Formula & System & Method & Remark & O K-edge XANES onset energy at σ = 0.25 Mb [eV] & Centre of gravity of the oxygen K-edge X-ray absorption spectrum over 528–548 eV [eV] & 1st peak energy in O K-XANES (of 2 peaks) [eV] & Photon energy of O K-edge absorption peak 2 of 2 [eV] \\
\hline
a-InGaZnO4 & O atom (neighbours Ga at 1.87 Å (which has 4 O), Zn at 1.90 Å (4 O), In at 2.10 Å (5 O)), sample 2, generated by quenching, no defect introduced, smeared by 1 eV, energy axis anchored to the peak position measured for ZnO & LAK with a full core hole on r2SCAN geometries & such values missed their lab check; a learned potential made the glass & 531.83 & 538.58 & 534.7 & 538.0 \\